Within DFT-r2SCAN, ZrTi3As2 in I4mm, tetragonal is found to have an electrical resistivity at 300 K of 34.7 μΩ cm.
Within DFT-r2SCAN, HfTiSi2 in Amm2, orthorhombic is found to have an electrical resistivity at 300 K of 15.9 μΩ cm.
Within DFT-r2SCAN, Pt2TeSe in R3m, rhombohedral is found to have an electrical resistivity at 300 K of 16.2 μΩ cm.
Within DFT-r2SCAN, Ti2PbC in P63/mmc is found to have an electrical resistivity at 300 K of 19.6 μΩ cm.
Within DFT-r2SCAN, Na4MgGe in P4/nmm is found to have an electrical resistivity at 300 K of 18.7 μΩ cm.
Within DFT-r2SCAN, rock-salt LaTe in Fm-3m is found to have an electrical resistivity at 300 K of 29.6 μΩ cm. In the lab, it shows a resistivity of 50 μΩ cm (NaCl type).
Within DFT-PBEsol, LiNi2Al3 in P-3m1, trigonal is found to have an electrical resistivity at 300 K of 8.3 μΩ cm.
KAlSn in P4/nmm, tetragonal was studied in DFT-r2SCAN, where its electrical resistivity at 300 K equals 59.8 μΩ cm.